DFT results

| Crystal | Symmetry | Theory | Result |
|---|---|---|---|
| FrOH·H2O | Amm2 | r²SCAN | electron density of states mass 0.35 m_e; effective density of conduction states at 300 K 5.3e+18 per cm³; distance to the next conduction band 1.03 eV; hole mass 3.1 m_e; hole density of states mass 2.9 m_e; effective density of valence states at 300 K 1.2e+20 per cm³ |
| MgSr4Zn2 | R-3m | r²SCAN | nearest neighbours (Sr–Zn) 3.37 Å; nearest neighbours (Sr–Mg) 3.46 Å |